Simulation summary

## TiTa$_{2}$NbC$_{4}$ [P4mm, tetragonal], substitutional Zr impurity at the Ta site (site 1 of 2), substitution level 1/8
optPBE-vdW results
substitution energy: -0.5 eV

## Nb$_{6}$CN$_{2}$ [P312, trigonal], substitutional F impurity at the N site (site 2 of 2), substitution level 1/6
OFR2 results
remark: doubtful: it includes the strain energy of another functional's geometry
substitution energy: 2.0 eV

## ZrCu$_{2}$Zn$_{10}$ [P-1, triclinic], substitutional Cd impurity at the Zn site (10-fold site), substitution level 1/20
SOGGA results
remark: doubtful: it includes the strain energy of another functional's geometry
substitution energy: 0.8 eV

## AlBAs$_{2}$ [P-4m2, tetragonal], substitutional P impurity at the As site (next to 2 Al and 2 B), substitution level 1/16
vdW-DF-cx results
remark: doubtful: it includes the strain energy of another functional's geometry
substitution energy: -0.4 eV

## Ti$_{3}$AuC [Pm-3m, cubic], substitutional B impurity at the C site, substitution level 1/8
MS-B86bl results
remark: doubtful: it includes the strain energy of another functional's geometry
substitution energy: 1.4 eV

## Nb$_{6}$MoSn [Pm-3, cubic], substitutional Pb impurity at the Sn site, substitution level 1/4
r²SCAN+SOC results
substitution energy: 1.0 eV

## ZnMn$_{2}$Te$_{4}$ [I4$_{1}$/amd, tetragonal], substitutional Ga impurity at the Zn site, substitution level 1/4
DFT-r2SCAN results
substitution energy: 0.1 eV

## Al$_{3}$B$_{2}$P$_{5}$ [R3m, rhombohedral], substitutional Ga impurity at the Al site (site 2 of 3), substitution level 1/9
DFT-PBEsol results
substitution energy: 0.2 eV

## Ge9Si5 [Cm], P substituting for Si (site 2 of 5), 1 in 15
DFT-PBEsol results
substitution energy: 0.5 eV

## Mg$_{4}$AlSn [P4/mmm, tetragonal], substitutional Zn impurity at the Al site, substitution level 1/4
DFT-r2SCAN results
substitution energy: -0.2 eV

## ScIn2AlN4 [R3m], Ge substituting for Al, 1 in 4
r²SCAN+rVV10 results
substitution energy: 4.1 eV

## ZrNbCo4 [F-43m], W substituting for Zr, 1 in 4
DFT-PBEsol results
substitution energy: 0.9 eV

## A15 Ta$_{3}$Au [Pm-3n, cubic], substitutional vanadium impurity at the Au site, substitution level 1/8
DFT-PBEsol results
substitution energy: -0.6 eV

## Cd$_{3}$SeTe$_{2}$ [Cc, monoclinic], substitutional I impurity at the Se site, substitution level 1/6
DFT-HSE06 results
remark: doubtful
substitution energy: 1.4 eV

## PdNi$_{7}$Ge$_{4}$ [Pm, monoclinic], substitutional Cu impurity at the Ni site (site 2 of 7), substitution level 1/14
DFT-HSE06 results
substitution energy: 0.6 eV

## Ru$_{2}$Ge$_{3}$ [P-4c2, tetragonal], substitutional Tc impurity at the Ru site (site 1 of 3), substitution level 1/16
PET-OMat-S (machine-learned potential) results
substitution energy: 0.4 eV

## RbH$_{3}$O$_{2}$ [Cmc2$_{1}$, orthorhombic], substitutional Cs impurity at the Rb site, substitution level 1/6
LAK results
remark: doubtful: it includes the strain energy of another functional's geometry
substitution energy: 0.1 eV

## Ca$_{3}$SiO [Imma, orthorhombic], substitutional S impurity at the Si site, substitution level 1/6
DFT-r2SCAN results
substitution energy: -0.5 eV

## HfZr$_{3}$NbN$_{5}$ [I4mm, tetragonal], substitutional Se impurity at the N site (next to 4 Hf, 1 Nb and 1 Zr), substitution level 1/25
TM results
remark: doubtful: it includes the strain energy of another functional's geometry
substitution energy: 4.3 eV

## CuZnF$_{5}$ [C2/c, monoclinic], substitutional Cl impurity at the F site (site 1 of 3), substitution level 1/20
DFT-HSE06 results
remark: not the ground state
substitution energy: 2.2 eV

## SrIrZn$_{2}$ [R3m, rhombohedral], substitutional Mn impurity at the Ir site, substitution level 1/8
DFT-r2SCAN results
substitution energy: 1.2 eV

## cubic NbC, substitutional In impurity at the Nb site, substitution level 1/16
DFT-HSE06 results
substitution energy: 5.7 eV

## MoRu$_{2}$Ni$_{2}$ [I4mm, tetragonal], substitutional Pb impurity at the Mo site, substitution level 1/5
DFT-PBEsol results
substitution energy: 1.9 eV

## In6N2P3Sb [Pm], Te substituting for P (site 2 of 3), 1 in 6
PET-OMat-S (machine-learned potential) results
substitution energy: 0.1 eV